DFT-PBEsol gives Zr2OsPdAs2 (P21/m) a magnetic moment of 0.00 μB/atom.